- 4H-SiC [P6$_{3}$mc, hexagonal], pair made of boron substituting for carbon and chlorine substituting for carbon, 4H polytype, charge state -2, first C site: 4 Si neighbours at 1.88–1.90 Å, second C site: 4 Si neighbours at 1.89 Å: r2SCAN (remark: such values missed their lab check) C 1s initial-state CLS (binding-energy scale, perfect-crystal reference) of one atom at a distance of 2.7 Å from the defect centre -0.73 eV, C 1s initial-state CLS (binding-energy scale, perfect-crystal reference) of one atom at a distance of 3.5 Å from the defect centre -0.18 eV, initial-state C 1s core-level shift (CLS, binding-energy scale) from the perfect lattice for one atom in the shell 4.1 Å from the defect center, ranked 3rd of the shell's 3 site classes by decreasing value -0.70 eV, initial-state C 1s core-level binding energy shift relative to the pristine crystal for an atom 4.1 Å from the defect center (2nd highest value among 3 inequivalent site types at that distance) -0.60 eV, initial-state C 1s core-level binding-energy shift relative to the perfect crystal (single atom 4.1 Å from the defect center, highest value among 3 inequivalent sites at that distance) -0.16 eV, C 1s initial-state CLS (binding-energy scale, perfect-crystal reference) of one atom at a distance of 4.5 Å from the defect centre -0.55 eV